Computed values

Task: estimate the r²SCAN result for the LiCaSb (210) surface in Pnma.
Answer: E_surf 0.7 J m-2

Task: estimate the r2SCAN+rVV10 result for the caesium tellurate (010) surface in Pnma.
Answer: E_surf 0.3 J m-2